Compound  Space group  System  Functional  Remark  Result
V_O close to an interface of Si(001)/SiO2/Al-doped HfO2  -  0.8 Å into the amorphous SiO2 from interface 2, the first interface of SiO2 with HfO2, total charge 0, reaction: Si-Si + HF → Si-F + H-Si  r2SCAN+rVV10  one path at one site in one model; may include a change elsewhere in the stack; not checked against measurements  activation energy of the forward reaction 0.78 eV; activation energy for the reverse reaction, Ea,r 2.25 eV; total-energy change from initial to final state -1.46 eV
baddeleyite (ZrO2)  -  (Nb_{Zr}–H_{i}) defect complex, charge -1, spin 1/2, about C1 symmetry, nucleus: O with 3 Zr at 2.15 to 2.20 Å, 1 H at 2.26 Å and 1 Nb at 2.26 Å, 2.26 Å from the atom with the most spin  DD-PBE0 on HSE06 geometries  the sign means little, as η is near 1  ¹⁷O CQ 0.92 MHz
Pca2₁ ZrO2 with 6.25% Ga on cation sites, compensated by vacancies on 1.56% of O sites  -  in-plane lattice fixed to the polar phase's (001) plane at -2% biaxial strain, most stable orientation of this phase, one Zr30Ga2O63 special quasirandom structure  LDA  not checked against measurements  shortest pseudocubic lattice parameter 4.907 Å; length of the middle pseudocubic axis 5.093 Å; longest pseudocubic lattice parameter 5.220 Å
hexagonal BN  -  v_{B} defect, total magnetization (μB): 2 for q = -1, 1 for q = -2  HSE06  one vibration describes it poorly; such values missed their lab check  Huang–Rhys factor S for relaxation in charge state -1 from the geometry of charge state -2 45; effective phonon energy ħΩ in charge state -1, along the -1/-2 configuration coordinate 28 meV; Huang–Rhys factor S for relaxation in charge state -2 from the geometry of charge state -1 10; effective phonon energy ħΩ in charge state -2, along the -1/-2 configuration coordinate 82 meV; 0 K emission peak width (FWHM) for capture of a VBM hole by the -2 charge state 0.39 eV
non-crystalline In-Ga oxide of metal composition In:Ga = 1:1  -  O atom (bonded to 1 In and 2 Ga; 1.87 Å from the defect) at an O vacancy (charge +2; the missing O was bonded to 3 Ga; nearest metals Ga at 2.0 Å, Ga at 2.2 Å, Ga at 2.3 Å, Ga at 3.2 Å and In at 3.5 Å)  HSE06 on r2SCAN geometries  such values missed their lab check; a learned potential made the glass  ¹⁷O quadrupolar coupling constant C_Q 6.05 MHz
MgF2(110) slab  -  ligand transfer F* + HCOOH → HCOO* + HF, which hands HCOO to a top Mg atom (originally bonded to 5 F), surface area of 1.58 nm² per cell  RPBE//r2SCAN+rVV10  not checked against measurements  E_ads before reaction (negative = bound) -0.88 eV; ΔEr from isolated reactants to desorbed products 0.10 eV; ΔE from separated reactants to adsorbed products, prior to desorption -0.63 eV; desorption energy of the gaseous reaction product 0.73 eV
V_N carrying 2 extra H atoms near the Si3N4 interface with the polar faces of GaN  -  1.5 Å deep in a-Si3N4 on Ga-face GaN (0001), interface 1  HSE06  one site in one model; its rebonding leaves an atom further out short of a bond; this method missed its lab check  isotropic HFCC (29Si) of the atom with the largest spin population, charge state 0 -1022.8 MHz
amorphous oxide with a metal composition of In:Ga:Zn = 3:1:1  -  O atom (bonded to 4 In; 3.64 Å from the defect) at interstitial H (charge +1; as a hydroxyl; nearest metals In at 2.6 Å, Ga at 2.7 Å, In at 2.7 Å, In at 2.9 Å and In at 3.0 Å)  LAK on r2SCAN geometries  such values missed their lab check; a learned potential made the glass  ¹⁷O quadrupolar coupling constant C_Q -3.18 MHz
Si2 Ti1  #70  Cd_{Si} defect, element-rich limits at μi = μi(pure element) or where a vacancy formation energy reaches zero, other compounds neglected  PBEsol on r2SCAN geometries  not checked against measurements  heat of solution of bulk cadmium at the Ti-rich limit 1.43 eV; heat of solution of bulk cadmium at the Si-rich limit 2.43 eV
Si(110) covered with hydrogen except at the reacting site  -  band of the antisymmetric Si-H stretch of SiH2 bonded to Cl and Si (one mode per cell) at the reacting site after the step SiH2Cl2(g) → SiH2Cl* + Cl* (at two bonded surface atoms (bare Si and bare Si)), in-plane cell area of 1.3 nm²  r2SCAN+rVV10  not checked against measurements; the product may have lower forms  IR intensity per cell with the field normal to the surface 0.9 km/mol
cubic BN (F-43m) with a 3.12% C fraction on the N sublattice (2.7×10²¹ cm⁻³)  -  periodic dopant array, charge state q = 0, cell fixed to the undoped r2SCAN lattice, local symmetry -43m, no SOC  LAK on r2SCAN geometries  not checked against measurements; another form is close in energy, and other methods may prefer it  shift of the valence band maximum on doping, referenced to the host atomic cores 0.368 eV; Bloch character retained by the valence band edge 85 %; carbon character of the valence band edge 11 %; ΔEC on doping (host-core aligned) 0.114 eV; unfolded weight at the conduction band edge Ec 99 %; percentage contribution of carbon to the conduction band minimum (CBM) 0.8 %
*AlClI3 → *AlI3 + *Cl on NiAl(100) (Al-terminated)  -  -  rev-vdW-DF2  -  dTS(Al-Cl), breaking bond 3.58 Å; magnitude of the TS imaginary frequency with the slab atoms held fixed 39 cm⁻¹; Bader charge on the adsorbate in the transition state (net) -2.42 e; ΔE_ZPE‡ for the forward reaction -0.01 eV
the reaction Si2Cl6* → 2 SiCl3* on Si-terminated NbSi2(10-12) precovered with 5.2 I per nm²  -  1.53 nm² cell  rev-vdW-DF2  this method missed its lab check on clean surfaces' barriers; only an estimate, as no saddle converged  Ea from the adsorbed reactant 1.71 eV; ETS − E(gas-phase reactant) 1.13 eV
Ga1 N1  -  (Mn_{Ga}–Si_{Ga}) defect complex, charge 0, Cs symmetry, local vibrational mode: the 3rd highest of 8, mainly a stretch of N-Si  r2SCAN  may lie within the host's longitudinal optical band  harmonic vibrational frequency shift on substituting ³⁰Si for the defect's ²⁸Si -3.3 cm⁻¹; ν_harm(¹⁵N) − ν_harm(¹⁴N) for substitution of one N at a distance of 1.78 Å from the defect Si -14.2 cm⁻¹
amorphous Si2N2O surface with 1.7 NH2/nm², 3.4 OH/nm² and 3.4 NH/nm²  -  etch step (*NH)2(*O)SiF + HF(g) → (*NH)2SiF2 + *OH (HF breaking the Si-O back bond), 1.18 nm² cell, at the silicon atom that initially has bonds of 1.59 Å to fluorine, 1.64 Å to oxygen and 1.69 and 1.71 Å to nitrogen and loses the 1.64 Å bond  transition-state theory on r2SCAN+rVV10  this method missed its lab check on barriers; a higher saddle may lie on the way; its edge-sharing tetrahedra may be unusually reactive; one patch of a glass that a learned potential made; one site of one small amorphous model; the surface is metastable, as it has a lower form  log10 of the rate constant in s⁻¹ for reaction from the adsorbed state at 25 °C -18.3; log10 of the rate constant in s⁻¹ for reaction from the adsorbed state at 250 °C -4.9; log10 of the rate constant in s⁻¹ for reaction from the adsorbed state at 600 °C 2.3
non-crystalline Ga-Zn oxide of metal composition Ga:Zn = 1:1  -  O atom (bonded to 2 Ga and 1 Zn at 1.83 to 2.03 Å), pristine, quenched model 5  LAK on r2SCAN geometries  such values missed their lab check; a learned potential made the glass  ¹⁷O quadrupolar coupling constant C_Q -2.78 MHz
amorphous oxide with a metal composition of In:Ga:Zn = 1:1:4  -  Zn atom (bonded to 4 O at 1.94 to 2.10 Å), pristine, quenched model 5  r2SCAN with semicore states  such values missed their lab check; a learned potential made the glass  ⁶⁷Zn NQCC (C_Q) 31.3 MHz
In1 P1  -  Re_{In} defect, ground-state configuration in each charge state  HSE06  -  diagonal component of the isotropic elastic dipole tensor, P11 = P22 = P33 (charge state +1, EF at VBM, positive for lattice expansion) -5.0 eV
β-Si3N4(0001) with 6.0 NH2/nm² and 6.0 NH/nm²  -  band of the N-H stretch of hydrogen-bonded NH bonded to two Si (one mode per cell) at the reacting site after the step N-H* + Si(nPr)(OMe)3 → N-Si(nPr)(OMe)2* + MeOH, in-plane cell area of 1.5 nm²  r2SCAN+rVV10  such values missed their lab check in r2SCAN+rVV10; the product may have lower forms  harmonic normal-mode frequency 3281 cm⁻¹; harmonic wavenumber ν̃ of the deuterated analogue (D instead of H) 2396 cm⁻¹
alpha-quartz GeO2  #152  (F_{O}–v_{O}) defect complex, charge 0, spin 1/2, about C1 symmetry, nucleus: F with 1 Ge at 1.73 Å, part of the defect, 3.17 Å from the atom with the most spin  PBEsol on HSE06 geometries  this charge is never the stable one  net spin within the atom's Voronoi cell 0.009 electrons
amorphous Ga2O3  -  O atom (bonded to 3 Ga; 2.91 Å from the defect) at an O vacancy (charge +2; the missing O was bonded to 3 Ga; nearest metals Ga at 1.9 Å, Ga at 2.2 Å, Ga at 2.9 Å, Ga at 3.0 Å and Ga at 3.2 Å)  r2SCAN  such values missed their lab check; a learned potential made the glass; includes a lasting rearrangement of the glass  ¹⁷O quadrupolar coupling constant C_Q 6.16 MHz; electric field gradient asymmetry parameter 0.21
a free-standing (100) film of 4 cation layers cut from polar orthorhombic (Pca21) HfO2  -  polar axis c, with 2 H2O taken up on each face per 25 Å² cell  r2SCAN+rVV10  not checked against measurements  expansion (+) or contraction (−) of the 1–2 cation layer spacing relative to bulk (numbering starts at the outermost layer, both faces averaged) 0.9 %; expansion (+) or contraction (−) of the 2–3 cation layer spacing relative to bulk (numbering starts at the outermost layer, both faces averaged) 0.3 %
low-density amorphous structure of InGaZnO4 at 5.53 grams per cubic centimetre  -  In atom (neighbours O at 2.10, 2.15, 2.26 and 2.49 Å; H at 2.44 Å; nearest metal Zn at 2.72 Å; 2.27 Å from the defect) with the most spin in its sphere at an O vacancy holding one H (charge 0; as H on metal; the missing O was bonded to 1 In, 1 Ga and 1 Zn; nearest metals Ga at 1.7 Å, Zn at 2.2 Å, In at 2.3 Å, Ga at 2.8 Å and Ga at 3.3 Å)  LAK on r2SCAN geometries  a learned potential made the glass; it may ionize in a larger cell; this form is never the stable one in HSE06  Ns↑ − Ns↓ in the atom's PAW sphere 0.228 electrons; p component of the local spin magnetization in the PAW sphere 0.063 electrons; spin-up minus spin-down d occupation in the atom's PAW sphere -0.005 electrons
reaction Mo(CH2CHCH2)Cp(CO)2* → Mo(CH2CHCH2)(CO)2* + (Cp)* on Mo(321) precovered with 10.8 O per nm²  -  in-plane cell area 1.67 nm²  rev-vdW-DF2  this method missed its lab check on clean surfaces' barriers; an adsorbed state may be short-lived; it may split as it lands; the barrier may be far too high, as the path may not begin at the reactant's lowest pose; the layer rearranges into a higher form than its reference, and a lower one may exist; the path may rise further; only an estimate, as no saddle converged  Ea from the adsorbed reactant 1.06 eV
Pt diffusion along the Rh(111)/Ti-terminated TiN(111) coincidence interface  -  16:13 coincidence cell, rotation angle 13.9°, TiN strained by -0.4% and -0.4%  r2SCAN  this method missed its lab check; an idealized interface; metastable, as the host can rebuild around the defect  E(Pt_Rh + V_Rh pair) − E(most stable Pt state there) 1.38 eV
Si vacancy (V_Si) near the SiO2/4H-SiC(1-100) interface  -  0.2 Å deep in the 4H-SiC at interface 2, bonded to 3 C atoms and 1 O atoms  r2SCAN  one site in one model; one charge is only metastable; the same calculation in HSE06 missed its lab check  Et − Ev (-2/-3), 4H-SiC 2.78 eV; Et − Ev (-3/-4), 4H-SiC 3.30 eV
reaction Ru(cymene)* → Ru(cyclo[C(C(CH3)2)CHCHC(CH3)CHCH])* + H* on Ru(10-11)  -  cymene: p-cymene  harmonic transition-state theory on RPBE//rev-vdW-DF2  an adsorbate's ring lies on the surface, and has nearly left its metal  log10 of the reverse rate coefficient in s⁻¹ per surface site at 300 °C, for unit coverages of the reacting species 5.2
rutile (TiO2)  -  Mo_{Ti} defect, total magnetization (μB): 1 for q = +1, 2 for q = 0  DD-r2SCAN  depends on the cell's size; such values missed their lab check  Eem for electron capture at q = +1 (vertical, if radiative) 0.13 eV; vertical photoionization energy for electron emission from charge state 0 1.83 eV
a shorted capacitor of polar (Pca21) Hf0.5Zr0.5O2 (001) between Mo(110) electrodes  -  8 cation planes thick, ordered alloy, bcc Mo strained to fit the film, single domain, polarization counted from cubic fluorite, with Ge in place of all the outermost cations at its top interface, polarized away from the top interface  RPBE on r2SCAN+rVV10 geometries  not checked against measurements; an interface reacted; the film became distorted at an interface  normal component of the electric field within the film (negative if directed against the polarisation) -6.5 MV/cm
Al3 Nb1  #139  vacancy-mediated migration of Ti, substitutional on the Al site, paired with an Al vacancy, chemical potentials limited by the elemental phases or spontaneous vacancy formation, competing compounds neglected  r2SCAN  this method missed its lab check; an upper bound; diffusion in real samples may be far faster  Ea for diffusion, equilibrium cv, Nb-rich 2.99 eV; Ea for diffusion, equilibrium cv, Al-rich 3.63 eV
post-reactive complex for Ga(C2H5)(CH3)2 + Zn(C2H5)2 → Ga(C2H5)2(CH3) + Zn(C2H5)(CH3) (ligand exchange, gas phase)  -  singlet state  PW6B95-D3(BJ)//ωB97X-D3(BJ)  not checked against measurements  enthalpy minus the summed enthalpies of the isolated reactants, all at 298 K -35.3 kJ mol⁻¹
polar orthorhombic (Pca21) HfO2 with In on 6.25% of the cation sites and compensating vacancies on 1.56% of the O sites  -  clamped to the polar phase's (001) plane at -2% biaxial strain, in its own lowest orientation, one quasi-random Hf30In2O63 cell  HSE06 on r2SCAN+rVV10 geometries  not checked against measurements  film energy relative to the polar orthorhombic phase (Pca2_1) film -34.6 meV per formula unit